DFT results

WC predicts that HKS (#9) has a calculated bandgap energy of 3.2 eV.
PBEsol predicts that a Li dopant on a Mg site (LiMg) in As2Mg (#98) (1 out of 16) has a substitution energy E_sub of 0.9 eV.
r2SCAN+rVV10 predicts that an atomically thin sheet of BrI3Mg2 (#6) (number of layers: 2) has a direction-averaged hole mass mh (harmonic mean) of 0.526 m_0.
HSE06 gives a (11-20) slab of CsF6LiTi (#149) (10.6 Å slab) a calculated bandgap energy of 4.5 eV.
AM05 predicts that MoNbP3Ta (#8) has a near-Fermi-level density of states (DOS, window half-width ≈ 0.2 eV) of 0.392 states/eV per atom.
Hartree-Fock gives C6Ca3Mg (#6) a Hill shear modulus of 21.68 GPa, an aggregate Young's modulus Y (VRH) of 58.57 GPa, a maximum zone-centre vibrational frequency of the computational cell of 1736 1/cm, a Poisson's ratio (Voigt–Reuss–Hill average) of 0.351, a vL (polycrystal) of 6.697 km s⁻¹ and a speed of sound (shear waves, polycrystal) of 3.210 km s⁻¹.
HSE06 gives the (001) surface of BaSiO3 (P212121) (12.4 Å film) a calculated minimum direct energy gap of 5.351 eV.
PET-OMAD-S (machine-learned potential) gives an Ag dopant on a Cu site (AgCu) in Al6Cu2Ru (#164) (1 out of 8) a substitution energy E_sub of 0.3 eV.
MS-PBEl gives Hf5In8Y (#65) (closely spaced impurity pair) (remark: doubtful: it includes the strain energy of another functional's geometry) an E_int of the pair (< 0 for attraction) of -0.171 eV.
MS1 gives neutral interstitial B (B_{i}) in AlAs2B7P6 (#156) (calculated in a cell of 48 atoms) a near-Fermi-level density of states (DOS, window half-width ≈ 0.4 eV) of 0.102 states/eV per atom.
r2SCAN+D3(BJ)-ATM predicts that Bi substituting for Ti in 1T-TiTe2 (P-3m1) (1 in 9) has a substitution energy E_sub of 2.8 eV.
r2SCAN predicts that an As dopant on a Si site (AsSi) in Ba3OSi (#74) (1 out of 6) has a cell length a of 7.558 angstrom, a cell length b of 10.75 angstrom, a unit-cell edge length c of 7.560 angstrom, a mean distance between the dopant and its 5 nearest neighbours of 3.440 angstrom and a change in cell volume per atom of -0.534 %.
HSE06 gives a (11-20)-oriented slab of AlInSc (ca. 14 Å thick) a near-Fermi-level density of states (DOS, window half-width ≈ 0.2 eV) of 0.360 states/eV per atom.
r2SCAN gives a neutral Pd-on-La antisite in La2PdZnO6 (R-3) (30-atom cell, from the pure elements) an energy of formation of 10.3 eV.
PBEsol predicts that a Sr dopant on a Dy site (SrDy) in Ba3Cl2Dy2O5 (#69) (1 out of 4) has a substitution energy E_sub of 2.5 eV.
r2SCAN predicts that a (001) slab of Br3FeTl (#62) (15.1 Å slab) has a magnetization M of 0.8 Bohr magnetons per atom.